DFT results

We ran GGA-PBE on the (010) facet of Fe3CoPdNi (Amm2, orthorhombic) (7.4 Å film) and found that its density of states within about 0.2 eV of the Fermi level is 1.064 states/eV per atom, its spin polarisation near the Fermi level is -69.95 % and its largest spin moment on one atom is 2.987 μB.
When Nb is calculated with WC, the density of states within about 0.2 eV of the Fermi level is 1.493 states/eV per atom and the mean Fermi velocity is 5.702 10⁵ m/s.
We ran vdW-DF-C09 on TiNbO4 (Cmmm, orthorhombic) and found that its density of states within about 0.2 eV of the Fermi level is 0.547 states/eV per atom.
We ran optB88-vdW on a (110)-cut slab of ScNbGa2 (about 8 Å thick) and found that its density of states within about 0.2 eV of the Fermi level is 0.764 states/eV per atom.